First-principles data

## aluminum nitride (No. 186), ordered alloy with gallium at a site fraction x = 1/4 on the aluminum sublattice, wurtzite-type, uncharged Al3GaN4 cell in space group P3m1 with full (0001) monolayers of Ga
RPBE results
average lattice constant a (per host unit cell): 3.169 Å
average c-axis length normalized to the host unit cell: 5.112 Å

## silicon (No. 227), ordered alloy with arsenic at a site fraction x = 1/32 on the silicon sublattice, Si31As (I-43m), uncharged cell
PBEsol results
average lattice constant a (per host unit cell): 5.435 Å

## GaAs (F-43m), ordered alloy with P on 1 of 8 As sites, neutral Ga8As7P cell of symmetry F-43m
r2SCAN results
average lattice constant a (per host unit cell): 5.642 Å
volume change per P atom relative to the pure host: -5.4 Å³

## GaN (P63mc), ordered alloy with Fe on 1 of 8 Ga sites, wurtzite structure, neutral Ga7FeN8 cell of symmetry P3m1
PBEsol results
average lattice constant a (per host unit cell): 3.188 Å
average c-axis length normalized to the host unit cell: 5.192 Å

## Ge (Fd-3m), ordered alloy with Pb on 1 of 16 Ge sites, neutral Ge15Pb cell of symmetry F-43m
PBEsol results
average lattice constant a (per host unit cell): 5.759 Å